First-principles data

Formula; Symmetry; Theory; Atomic volume [Å³/atom]
VMoC; P3m1; r²SCAN; 11.6
Sc2Hf2N3; C2/m; r²SCAN; 13.2
CuGe12Si16As3; P1; r²SCAN; 21.2
HgIn2Se3; P3m1; r2SCAN+rVV10; 29.8
HfTaNb; P4/nmm; r²SCAN; 19.4
In8Si7O24(AsO4); Cm; B3LYP; 12.5
Nb2PtTe6; C2/m; optB86b-vdW; 26.8
MgCd15Se16; Im-3m; B3LYP; 24.1
Si3As4; P-43m; r²SCAN; 21.6
K2AuSb; Cmcm; r²SCAN; 34.0
CaMg30TiO32; P4/mmm; r2SCAN+U; 9.5
Mg16Co15PdGe16; I-42m; r²SCAN; 15.4